First-principles data

| Formula | Symmetry | Case | Functional | Remark | Highest Γ-point phonon frequency [cm-1] |
|---|---|---|---|---|---|
| NbIr3 | Pm-3m | +1.5% biaxial strain in the (001) plane | HSE06 | without LO-TO splitting | 178 |
| Mg6SO3Se2 | P1 | +3% (100) biaxial strain, out-of-plane dimension fixed | r2SCAN | without LO-TO splitting | 509 |